We ran HSE on Ti on Hf's site next to interstitial H in HfO2 [Pca21] (charge -2, spin 1/2, about C1 symmetry, nucleus: Hf with 7 O at 2.02 to 2.30 Å, 3.72 Å from the atom with the most spin) (remark: hardly checked against measurements for such a metal; the electron may be partly the host's own; the isotropic part lacks core polarization) and found that its principal ¹⁷⁷Hf hyperfine value (smallest in size) is 3.66 MHz, its principal ¹⁷⁷Hf hyperfine value (middle in size) is 3.70 MHz and its principal ¹⁷⁷Hf hyperfine value (largest in size) is 4.19 MHz.